Computed values

[transition-state theory on optB88-vdW//r2SCAN+rVV10 (no better than guessing on published processes)] bare Mo(110) versus β-Si3N4(0001) with 6.0 OH and 6.0 NH per nm², initial uptake of MoCl5 after the inhibitor pyridine (100 Pa; a layer with a one-molecule gap in each cell wherever it stays), precursor at 10 Pa (remark: r2SCAN+rVV10 missed its lab check on sticking probabilities; first steps on ideal surfaces, not a film's selectivity; the limits are for a further step that takes 1 s or no time; the slab has a lower form; this approach missed its lab check on selectivity; uptake on Mo(110) may be too high; uptake on hydroxylated Si3N4 may be too high): lower bound on log₁₀(r_Mo(110)/r_Si3N4) for hydroxylated Si3N4 at 250 °C = 0.0, lower bound on log₁₀(r_Mo(110)/r_Si3N4) for hydroxylated Si3N4 at 550 °C = 1.6, upper-bound log₁₀ uptake-rate ratio, Mo(110)/hydroxylated Si3N4, at 250 °C = 4.1, upper-bound log₁₀ uptake-rate ratio, Mo(110)/hydroxylated Si3N4, at 550 °C = 4.2